When WNb<sub>2</sub>ZrN<sub>4</sub> (space group No. 8) is calculated with PBE, the mean distance d<sub>avg</sub> of the 6 nearest atoms from the W site is 2.203 Å.
We ran PBE+D3(BJ) on W<sub>2</sub>S<sub>3</sub>Se (space group No. 8) and found that its mean distance d<sub>avg</sub> of the 6 nearest atoms from the W site is 2.439 Å.
We ran PBE on NbWVO<sub>6</sub> (space group No. 8) and found that its mean distance d<sub>avg</sub> of the 6 nearest atoms from the W site is 2.025 Å.
We ran PBEsol on W<sub>3</sub>Ta<sub>2</sub>CN<sub>4</sub> (space group No. 8) and found that its mean distance d<sub>avg</sub> of the 6 nearest atoms from the W site is 2.192 Å.
When WZrHf<sub>2</sub>N<sub>4</sub> (space group No. 10) is calculated with PBEsol, the mean distance d<sub>avg</sub> of the 6 nearest atoms from the W site is 2.242 Å.
When PtWSe2Te2 (space group Pm) is calculated with r²SCAN+rVV10, the mean distance d<sub>avg</sub> of the 6 nearest atoms from the W site is 2.659 Å.
We ran LDA on HfWNb2N4 (space group P2/m) and found that its mean distance d<sub>avg</sub> of the 6 nearest atoms from the W site is 2.166 Å.
When HfW3O8 (space group C2/m) is calculated with PBE, the mean distance d<sub>avg</sub> of the 6 nearest atoms from the W site is 2.029 Å.